Calculated properties

- m-hafnium oxide, Fe at an interstitial site, charge -1, spin 1/2, about C1 symmetry, nucleus: Hf with 7 O at 2.04 to 2.25 Å, 4.43 Å from the atom with the most spin: HSE06 (remark: hardly checked against measurements for such a metal; the orbital term is left out, and may be large; the isotropic part lacks core polarization) principal ¹⁷⁷Hf hyperfine value (smallest in size) 9.51 MHz, principal ¹⁷⁷Hf hyperfine value (middle in size) 9.73 MHz, principal ¹⁷⁷Hf hyperfine value (largest in size) 12.2 MHz